Computed values

At the DFT (r2SCAN) level, PtPd2Sc4 (R-3m, rhombohedral) shows a unscreened plasma energy of free electrons of 3.40 eV, a least unscreened plasma energy over polarisations of 3.26 eV, a lowest plasmon of 11.34 eV, a plasmonic quality −ε1/ε2 at 633 nm of 0.38, a sunlight absorbed by an opaque piece of 44 % and a daylight through a 10 nm film of 43 %.